| Compound | Symmetry | Case | Functional | Remark | Result |
|---|---|---|---|---|---|
| gaseous Nb(NtBu)(OH)2 | - | name: (tert-butylimido)dihydroxoniobium | binary-encounter-Bethe (BEB) theory on G0W0 levels//ωB97X-D3(BJ) | not checked against measurements | total electron impact ionisation cross-section at 8 eV 0.102 Å²; total electron impact ionisation cross-section at 10 eV 0.565 Å²; total electron impact ionisation cross-section at 12 eV 1.38 Å²; total electron impact ionisation cross-section at 15 eV 4.00 Å²; total electron impact ionisation cross-section at 20 eV 9.18 Å²; total electron impact ionisation cross-section at 30 eV 16.3 Å² |
| [ScF3(OH)(H2O)2]⁻ in aqueous solution | - | distorted octahedral, S = 0 | B3LYP-D4/C-PCM with no outer waters | - | O–H bond length for the most positively charged H 0.970 angstrom; vibrational ZPE 167.5 kJ mol⁻¹; coordination number of Sc 6 |
| (0001) face of beta-Si3N4 bearing 6.0 NH2 and 6.0 NH species per square nanometre | - | Zr atom (in C9H24N3Zr; bonded to 3 N, and to 2 N of the surface) of the adsorbed product of the step N-H* + Zr(NEtMe)4 → N-Zr(NEtMe)3* + HNEtMe, coverage = 0.67/nm2 | PBEsol ΔSCF on r2SCAN+rVV10 geometries | its lab check passed, but had no case like this; its calibration, in a metal, may not carry over; the product may have lower forms; less sure for a transition metal in a compound | Zr 3d5/2 BE (vs. E_vac of the adsorbate-free surface, one-point calibration to experiment) 183.98 eV |
| Ni | Fm-3m | in tension along [100], other stresses relaxed | PBEsol | past the first instability in PBEsol | length of the most stretched Ni–Ni bond at 15% tensile strain 2.597 angstrom; length of the most stretched Ni–Ni bond at 17.5% tensile strain 2.625 angstrom; length of the most stretched Ni–Ni bond at 20% tensile strain 2.654 angstrom; length of the most stretched Ni–Ni bond at 22.5% tensile strain 2.685 angstrom; length of the most stretched Ni–Ni bond at 25% tensile strain 2.716 angstrom; length of the most stretched Ni–Ni bond at 27.5% tensile strain 2.748 angstrom |